Computed values

HSE06 predicts that a Y atom (bonded to 5 O at 2.14 to 2.32 Å; 2.1 Å into the amorphous Y2O3 from the interface) in a stack of a-Y2O3 on a-SiO2 (remark: one small model of the interface) has a q_Y (IAO, ground state) of 1.26 e.